Simulation summary

When H2O over fluorinated β-Ga2O3(010) bearing F at 2.9 nm⁻² in terminal and 8.7 nm⁻² in bridging sites (intact molecule, surface coverage 0.73 nm^-2) is calculated with r²SCAN+rVV10 (remark: the surface is metastable, as it has a lower form), the shortest adsorbate–surface O–Ga distance is 1.95 Å, the shortest hydrogen bond donated by the adsorbate's O-H group, H···F distance is 1.55 Å and the maximum adsorption-induced O–H bond length change is 0.042 Å. When acetic acid adsorbed on amorphous InGaZnO4 with 6.9 OH per nm² (coverage 0.86 per nm², intact) is calculated with r²SCAN+rVV10 (remark: one small patch, and a learned potential made the glass; the surface is metastable, as it has a lower form), the shortest adsorbate–surface O–Ga distance is 2.17 Å, the shortest hydrogen bond (O-H···O), adsorbate H to acceptor is 1.38 Å, the maximum adsorption-induced O–H bond length change is 0.110 Å, the maximum adsorption-induced C–O bond length change is -0.060 Å and the maximum adsorption-induced C–H bond length change is 0.008 Å. When O3 adsorbed on bare GaAs(110) (coverage 0.74 per nm², intact) is calculated with r²SCAN+rVV10 (remark: at best metastable, as a reacted form is lower in r2SCAN+rVV10; a bond of the surface opens), the shortest adsorbate–surface O–Ga distance is 1.93 Å, the shortest adsorbate–surface O–As distance is 1.90 Å and the maximum change in O–O bond length upon adsorption is 0.245 Å.